* Ca3LaTi4O12 in Pm, monoclinic, F dopant on an O site (site 4 of 8), 1 out of 24: HSE electronic DOS in a window of about ±0.4 eV centered on the Fermi energy 0.214 states/eV per atom
* perite (PbBiO2Cl), (110) face, 20.4 Å thick film: DFT-LDA valence band maximum below the vacuum level 5.58 eV
* InAlSe3, nanosheet: HSE (remark: doubtful) valence band maximum below the vacuum level 6.75 eV
* MnCoPtNi6 in Cm, monoclinic: PET-OMat-S (machine-learned potential) bulk modulus 150 GPa
* Sm2Fe2O3Se2 in I4/mmm, (100) surface, 3.9 Å film: PBEsol+DMFT (remark: 4f levels left out) computed energy band gap 1.49 eV
* BaIr2Sn2(100) slab in I4/mmm, tetragonal, 6.7 Å thick film: BEEF-vdW (remark: doubtful: it includes the strain energy of another functional's geometry) specific surface energy 0.99 J/m²
* PdSe2 in Pa-3: r2SCAN+D3(BJ)-ATM+SOC electronic DOS in a window of about ±0.4 eV centered on the Fermi energy 0.555 states/eV per atom
* AuAgSb in F-43m, (110) surface, 13.6 Å film: r²SCAN specific surface energy 0.51 J/m²